DFT-r2SCAN run on La3Zn4Ga4(114) slab (Immm, #71) finished: surface energy per unit area = 1.07 J m-2
the RPA on formation and cohesion (on r2SCAN's orbitals) run on Ti2In2N (R-3m) finished: E_coh (RPA) = 4.62 eV atom⁻¹
DFT-r2SCAN run on Y2Mn5Co12(12-32) slab (R-3m, #166) finished: surface energy per unit area = 1.88 J m-2
DFT-r2SCAN run on Ag2InGaO4(100) slab (P2/m, #10) finished: surface energy per unit area = 0.82 J m-2
DFT-r2SCAN run on HfTi3Si2 (Fmm2), (100) surface finished: surface energy per unit area = 2.35 J m-2
DFT-r2SCAN run on ZrNF (P21/c) finished: magnetic moment per atom = 0.00 μB per atom
r2SCAN+rVV10 run on Ca2Au2Bi (Cmmm), (041) surface finished: work function φ = 3.38 eV
DFT-r2SCAN run on Mg2In2Te5(30-2) slab (C2, #5) finished: surface energy per unit area = 0.36 J m-2
DFT-r2SCAN run on YPdGa (Pnma, #62) finished: cell volume per atom = 19.6 Å³ per atom
DFT-r2SCAN run on In3AlN4 (Pmn21, #31) finished: ρ = 6.30 g/cc, decomposition energy (negative if stable) = 16 meV per atom, atomisation energy per atom = 4.21 eV atom⁻¹
DFT-PBEsol run on Hf3AlC (Cmcm, #63) finished: ρ = 11.24 g/cc, decomposition energy (negative if stable) = -3 meV per atom, density of states at the Fermi level = 0.56 per eV per atom
DFT-r2SCAN run on Mn2Co3Ga (Cmmm) finished: ρ = 8.59 g/cc, decomposition energy (negative if stable) = 44 meV per atom, atomisation energy per atom = 4.06 eV atom⁻¹, density of states at the Fermi level = 0.56 per eV per atom